4H-ZnS (P63mc), (10-10) surface, 6.7 Å film | PBEsol+D3 | ionization energy: 6.06 eV; vs observed: ZnS (phase not stated): ionisation energy = 7.5 eV (photothreshold)